First-principles data

crystal & space group & case & theory & result \\
\hline
Cd$_2$HgS$_2$Te & Imm2 & - & LDA & formation energy -0.5 eV per atom \\
Si$_3$GeCl$_8$ & Pm & - & HSE06+D3 & mean distance from Si to its 2 nearest neighbours 2.039 Å; mean distance from Ge to its 2 nearest neighbours 2.145 Å \\
Cu$_3$Ga$_2$ & C2/m & - & r²SCAN & calculated band gap 0.0 eV \\
YNiGe & P6$_3$/mmc & on the lattice of YNiSi & LDA & density of states within about 0.2 eV of the Fermi level 0.910 states/eV per atom; largest spin moment on one atom 0.000 μB \\